DFT results

Compound; Symmetry; Theory; Volume [Å³ per atom]
La3ZnN3; P4/mmm, #123; r²SCAN; 18.2